First-principles data

| Compound | Symmetry | Case | Theory | Limiting barrier from GaAs by HSE06 [eV] | Barrier for holes from GaAs by HSE06 at the most stable face [eV] | Barrier for electrons from GaAs by HSE06 at the most stable face [eV] |
|---|---|---|---|---|---|---|
| BiCuO2 | P21/m | (001) surface | band alignment (HSE06, as a correction to r²SCAN+rVV10) | -0.20 | -0.20 | 0.56 |